Simulation summary

r2SCAN on r2SCAN+rVV10 geometries gives a C atom (bonded to 2 H and 2 C; one of 2 alike) of intact adsorbed BuOH on Ru(0001)-(2×2) with 0.25 ML of O in hcp sites (at a coverage of 0.99/nm²) (remark: the hole is probably overscreened in this small cell) a Bader charge of C with the core hole (hole charge included) of -1.08 e and an extra electrons in the adsorbate's Bader volumes with the core hole relative to the ground state (overestimate of charge transfer) of 0.21.
r2SCAN on r2SCAN+rVV10 geometries gives a C atom (in a molecule with no bond to the surface; bonded to O and Co; one of 2 alike) of intact adsorbed CoCp(CO)2 on (101) surface of α-cristobalite SiO2 with a single-silanol density of 4.9 nm⁻² (at a coverage of 0.61/nm²) a ground-state q_Bader(C) of 0.96 e, a Bader charge of C with the core hole (hole charge included) of 0.37 e, an extra electrons in the adsorbate's Bader volumes with the core hole relative to the ground state (overestimate of charge transfer) of 0.06 and a spread of initial-state C 1s binding-energy shifts over like sites (maximum minus minimum) of 0.09 eV.
r2SCAN on r2SCAN+rVV10 geometries gives a C atom (in C2H4O2; bonded to 2 O and C, and to Si of the surface) of reacted acetic acid (inserted into a surface Si-Si bond) on Si(100)-(2×1), with one NH2 and one H on each dimer, and every NH2 on the same side of the row (coverage 0.85 per nm²) (remark: other products may be lower) a ground-state q_Bader(C) of 0.46 e, a Bader charge of C with the core hole (hole charge included) of -0.27 e and an extra electrons in the adsorbate's Bader volumes with the core hole relative to the ground state (overestimate of charge transfer) of 0.38.
r2SCAN on r2SCAN+rVV10 geometries gives a C atom (in C2H6Ga; bonded to 3 H and Ga) of the adsorbed product of the step GaMe3 → GaMe2* + Me* on bare (110)-oriented molybdenum surface (at a coverage of 0.89/nm²) (remark: the product may have lower forms) a ground-state q_Bader(C) of -0.36 e, a Bader charge of C with the core hole (hole charge included) of -1.20 e and an extra electrons in the adsorbate's Bader volumes with the core hole relative to the ground state (overestimate of charge transfer) of 0.67.
r2SCAN on r2SCAN+rVV10 geometries gives a C atom (bonded to 3 H and Si; one of 3 alike) of intact adsorbed SiMe3(NMe2) on amorphous HfO2 with 6.7 OH per nm² (coverage 0.84 per nm²) (remark: one small patch, and a learned potential made the glass) a ground-state q_Bader(C) of -0.68 e, a Bader charge of C with the core hole (hole charge included) of -1.38 e, an extra electrons in the adsorbate's Bader volumes with the core hole relative to the ground state (overestimate of charge transfer) of 0.08 and a spread of initial-state C 1s binding-energy shifts over like sites (maximum minus minimum) of 0.31 eV.
r2SCAN on r2SCAN+rVV10 geometries gives a C atom (in C3H9Si; bonded to 3 H and Si, and to Ti of the surface) of reacted SiMe3Cl (split into C3H9Si (on N and Ti) and Cl (on Ti)) on bare TiN(100) (coverage 0.86 per nm²) (remark: other products may be lower) a ground-state q_Bader(C) of -0.87 e, a Bader charge of C with the core hole (hole charge included) of -1.47 e and an extra electrons in the adsorbate's Bader volumes with the core hole relative to the ground state (overestimate of charge transfer) of 0.39.
r2SCAN on r2SCAN+rVV10 geometries predicts that a C atom (bonded to 3 H and C) of intact adsorbed acetic acid on a-Al2O3 with F coverage of 7.2 nm⁻² (at a coverage of 0.90/nm²) (remark: one small patch, and a learned potential made the glass; the surface is metastable, as it has a lower form) has a ground-state q_Bader(C) of 0.00 e, a Bader charge of C with the core hole (hole charge included) of -1.12 e and an extra electrons in the adsorbate's Bader volumes with the core hole relative to the ground state (overestimate of charge transfer) of 0.07.